DFT results

tetragonal LaPt2Ga2 in P4/nmm | AM05 (remark: doubtful: it includes the strain energy of another functional's geometry) | heat of formation -0.95 eV/atom